Calculated properties

| Crystal | Space group | Case | Method | Result |
|---|---|---|---|---|
| Sn3STe2 | P-3m1 | -2% uniaxial strain along [0001] | SevenNet-0 (machine-learned potential) | volume 30 Å³ per atom |
| Cs2PbSe3 | C2/m | at 3 GPa | HSE06@PBE | calculated smallest direct gap 0.881 eV |